Computed values

According to r2SCAN meta-GGA, TaVWCrAgAl (P4mm) has a net magnetization of 0.00 Bohr magnetons per atom.
According to HSE06 fit to orders, Monte Carlo, CuErFeO5Sr (P4mm) (couplings: orders-hse06, transition: Néel, kelvin: 300) (remark: classical, and 699 K with the quantum factor) has an antiferromagnetic ordering temperature T_N by HSE06 total-energy mapping of 315 K.
At the r2SCANh level, FeHNiO6Te (P21) shows a calculated E_gap of 2.19 eV.
According to GGA-PBEsol, Al15CrTi4 (I4/m) has a bulk modulus K of 116 GPa.
At the r2SCAN+rVV10 level, K3SmSb2 (P-3m1) (no spin) shows an E_form of -0.63 eV atom⁻¹.
At the r2SCAN meta-GGA level, Fe2Mo3 (P4/m) shows a net magnetization of 0.00 Bohr magnetons per atom.
According to r2SCAN+rVV10, KO6SbTe (P312) has a density of 4.58 g/cm^3 and a cohesive energy of the solid of 4.14 eV atom⁻¹.
At the r2SCAN+rVV10 level, F7IrTe (P-1) shows a density of 5.55 g/cm^3, an energy above the convex hull of competing phases of 48 meV/atom and a cohesive energy of the solid of 3.72 eV atom⁻¹.